Compound & Space group & Case & Functional & a-axis length [Å] & b [Å] & Lattice parameter c [Å] & Theoretical density [g cm⁻³] & Mean nearest-neighbour (NN) spacing [Å] & Shortest Mo–X distance (X in the first shell) [Å] \\
\hline
MoWNb$_2$O$_8$ & C2/m & +1.6% biaxial strain in the (100) plane & DFT-PBE & 9.745 & 5.738 & 5.052 & 6.979 & 2.014 & 2.014 \\